Simulation summary

1. model SiOCH: methylated a-SiO2, 2.8 Si-CH3 nm⁻², 1.4 OH nm⁻², reaction O-H* + SiH(NMe2)3 → O-Si(NMe2)3* + H2 (SiH(NMe2)3 = tris(dimethylamino)silane), 1.45 nm² surface unit cell: rev-vdW-DF2//r2SCAN+rVV10 (remark: r2SCAN+rVV10 missed its lab check on barriers; one patch of a glass that a learned potential made; the slab may have a lower form) barrier height measured from the adsorbed state 1.76 eV, apparent activation energy relative to the separated reactants 0.95 eV
2. non-crystalline RuO2 skin on Ru(0001) carrying 3.8 OH groups per nm² (native oxide of ruthenium, modelled), reaction O-H* + Hf(NMe2)4 → O-Hf(NMe2)3* + HNMe2 (Hf(NMe2)4 = tetrakis(dimethylamido)hafnium) at a full inhibitor layer of (dimethylamino)trimethylsilane (bound by SiMe3(NMe2) + H* → SiC3H9* + C2H7N; 2.5 per nm²), 1.57 nm² surface unit cell: r2SCAN+rVV10 (remark: not checked against measurements; a surface atom is drawn up, over an unknown barrier; its electronic state is in doubt; one patch of a glass that a learned potential made; the top may be a constrained point on the way into the layer) apparent activation energy relative to the separated reactants 0.50 eV, shift of the transition-state energy by the inhibitor, inhibited less uninhibited surface, each at its best site 3.83 eV
3. O vacancy near the interface of HfO2/SiO2 on the Si(001) substrate, 0.5 Å into the amorphous SiO2 from interface 2, the first interface of SiO2 with HfO2, at a site bonded to 2 Hf + 1 Si, Fermi level at the VBM of Si, against O2 molecules: hybrid DFT (HSE06) (remark: one site in one model; the defect moves or rebonds away from this site; not checked against measurements) formation energy for a defect charge of +2 3.73 eV
4. a-HfO2 (6.7 OH/nm²), reaction O-H* + Ru(EtCp)2 → O-Ru(EtCp)* + EtCpH (Ru(EtCp)2 = bis(ethylcyclopentadienyl)ruthenium) at a full inhibitor layer of trimethoxy(propyl)silane (bound by Si(nPr)(OMe)3 + H* → SiC5H13O2* + CH4O; 2.5 per nm²), 1.19 nm² supercell, gas pressure 10 Pa: transition-state theory on optB88-vdW//r2SCAN+rVV10 (remark: not checked against measurements; from a constrained structure, not a true saddle; one patch of a glass that a learned potential made; the final products' energy is unknown; with estimated vibrations) log10 of the net rate per site in s⁻¹ at 150 °C, ignoring competing reactions -43.6, log10 of the net rate per site in s⁻¹ at 250 °C, ignoring competing reactions -35.7, log10 of the net rate per site in s⁻¹ at 350 °C, ignoring competing reactions -30.2
5. gas-phase electron-impact dissociative ionization LaI2(OH) + e⁻ → I⁺ + LaI(OH) + 2e⁻: CCSD(T)//ωB97X-D3(BJ) (remark: not checked against measurements; includes a large, rough spin-orbit shift) reaction threshold energy from thermochemistry at 0 K 14.14 eV
6. Si, Sn_Si-V_Si, charge +1, spin 1/2, about C2h symmetry, nucleus: Si with 4 Si at 2.36 to 2.39 Å, 3.92 Å from the atom with the most spin, mean of 2 alike: hybrid DFT (HSE06) (remark: sensitive to the k-mesh; the isotropic part lacks core polarization) smallest-magnitude principal value of the ²⁹Si hyperfine tensor -6.63 MHz, intermediate-magnitude principal value of the ²⁹Si hyperfine tensor -6.77 MHz, ²⁹Si principal hyperfine coupling constant of largest magnitude -12.9 MHz
7. graphite(0001), one impact of a neutral 5 eV Ar atom, incident at 60° from the normal, on a line that passes 1.38 Å from C at the top and 1.31 Å from C at the top, slab at 0 K, at the moment of the greatest force on the projectile: r2SCAN+rVV10 on r2SCAN geometries (remark: not checked against measurements; one trajectory, not a mean) potential energy relative to the slab at rest and the projectile at infinity 0.85 eV
8. tantalum carbide TaC (Fm-3m, cubic), Au dissolved, rich limits from the elemental reference phases or the onset of spontaneous vacancy formation, neglecting secondary compound phases: optB86b-vdW on r2SCAN geometries (remark: the same calculation in r2SCAN missed its lab check) equilibrium Ea for C-vacancy-assisted diffusion from the ground-state site, Ta-rich 3.39 eV, C-rich equilibrium activation enthalpy of diffusion via V_C, with its most stable site as the zero of energy 3.99 eV
9. Zr2Cu (I4/mmm), r2SCAN structure: DFT (PBEsol) (remark: the lattice has imaginary phonons at 295 K in one or more functionals) G/A (ballistic) across (001) 0.400 ×10¹⁵ S/m², G/A (ballistic) across (100) 0.548 ×10¹⁵ S/m², G/A (ballistic) across (110) 0.532 ×10¹⁵ S/m², G/A (ballistic) across (101) 0.540 ×10¹⁵ S/m², G/A (ballistic) across (111) 0.532 ×10¹⁵ S/m²
10. aqueous [Co(C6H4N3)(H2O)5]⁺, octahedral, quartet, ligand bound by 1 ring N; ligand, in any protonation state: benzotriazole: B3LYP-D4/C-PCM with no outer waters length of the bond between Co and the ring N of the ligand 2.069 Å, shortest Co–O(water) distance 2.118 Å, Co–H2O bond length (max) 2.155 Å
11. wz-AlN:Mg,Zr with 8.33% Mg and 8.33% Zr as percentages of all cation sites, (0001) film, -3% biaxial strain, one Al40Mg4Zr4N48 SQS: r2SCAN+rVV10 average Born effective charge of Al perpendicular to the c axis 2.55 e, mean Z*33 of Al (3 ∥ c) 2.70 e, average Born effective charge of Mg perpendicular to the c axis 1.84 e, mean Z*33 of Mg (3 ∥ c) 2.04 e, average Born effective charge of Zr perpendicular to the c axis 3.89 e, mean Z*33 of Zr (3 ∥ c) 4.12 e
12. H-covered 4H-SiC(11-20), reaction H* + H* → H2(g) (recombinative desorption) at two bonded surface atoms (Si-H and C-H), 1.07 nm² cell: RPBE//r2SCAN+rVV10 (remark: not checked against measurements) reaction energy ΔEr to the isolated products 2.62 eV, ΔE_rxn (adsorbed products, before desorption) 2.66 eV, desorption energy of the gas-phase product -0.04 eV
13. hydroxylated bixbyite In2O3(111) surface with 3.4 bridging OH/nm², band of the antisymmetric deformation of CH3 bonded to Si (6 modes per cell) at the reacting site after the step O-H* + SiMe3(NMe2) → O-SiMe3* + HNMe2, 1.8 nm² supercell: rev-vdW-DF2 (remark: such values missed their lab check in r2SCAN+rVV10; the product may have lower forms) intensity-weighted band center in the harmonic approximation 1410 cm⁻¹
14. an isolated pair of neutral Ar and Sr atoms, lowest electronic state found, head-on collision, by centre-of-mass energy: scalar-relativistic PBE0 (remark: not checked against measurements) r_min at 1000 eV 0.543 Å, r_min at 3000 eV 0.370 Å
15. second transition state in the aqueous cleavage of the Si-O bond of Si(OSiH3)2F-OSiH3 (a cluster model of SiO2) by water (helped by ethylenediamine), 3 further explicit waters, etchant at 1 mol/L, associative path; at this point: H transfer: ωB97M-V/SMD//B3LYP-D4 Wiberg bond order (WBO) of the silicon–oxygen bond to the leaving group 0.47, intrinsic atomic orbital (IAO) charge on the Si center 1.87 e, q_IAO(leaving O) -1.01 e
16. a-Ga-Zn-O (Ga:Zn = 1:1) containing an H_i defect, sample size 32 (sites that can act as electron traps), Fermi level at EC: DFT (r2SCAN) (remark: a learned potential made the glass) percentage of sites favoring the +1 charge state energetically 100 %